Calculated properties

ZrSi3C4 in P-4m2
functional: SevenNet-0 (machine-learned potential)
remark: doubtful: the cell is unstable against strain in DFT
VRH shear modulus G: 67.27 GPa
VRH Young's modulus: 181.1 GPa
second-order elastic constant C11: 346.6 GPa
second-order elastic constant C12: 68.43 GPa
second-order elastic constant C13: 161.9 GPa
second-order elastic constant C33: 285.2 GPa

AgNiCo in I4mm
functional: DFT (LDA)
D(E) averaged from about 0.2 eV below to about 0.2 eV above E_F: 0.965 states/eV per atom
mean magnitude of the group velocity on the Fermi surface: 2.729 10⁵ m/s
spin polarisation in the vicinity of the Fermi level: -66.84 %
largest single-site spin moment (m_max): 1.667 Bohr magnetons

Ga3Al2AsBi4 in Imm2, lattice fixed to that of Ga3Al2AsSb4
functional: DFT-PBEsol
minimum optical phonon frequency ω_min at the Γ point (imaginary modes negative): 15.27 cm-1

BaO2 in Cmcm, uniaxial strain ∥ [010]: -3.6%
functional: DFT-PBEsol
strain energy per atom: 0.332 meV/atom
σ (uniaxial, tension positive): -0.135 GPa

Mg2GeSiN4 in I-4
functional: DFT-HSE06
mean atomic volume: 11.1 Å³/atom

AlNaP2SeS5 in P1
functional: r2SCAN+D3(BJ)-ATM
ΔH_f: -0.78 eV per atom

Li2CsTeI in I4mm
functional: DFT-PBEsol
K_0: 15 GPa

Zn4BeSeTe4 in R3m
functional: DFT-r2SCAN
minimum optical phonon frequency ω_min at the Γ point (imaginary modes negative): 33.09 cm-1
phonon thermal conductivity κ_ph in the plane normal to c at 300 K: 12.11 W/m·K

Al3Pd2Y in P6/mmm, +1.5% (10-10) biaxial strain
functional: DFT-HSE06
computed band-gap energy: 0.00 eV

CuMoTi2 in P4/mmm
functional: rev-vdW-DF2
mean atomic volume: 15.0 Å³/atom

SiAsN in P2_13
functional: DFT-r2SCAN
ΔH_f: 0.15 eV per atom

SmSb2O4Br in P4/mmm
functional: DFT-HSE06
D(E) averaged from about 0.2 eV below to about 0.2 eV above E_F: 0.298 states/eV per atom
spin polarisation in the vicinity of the Fermi level: 97.97 %
largest single-site spin moment (m_max): 4.971 Bohr magnetons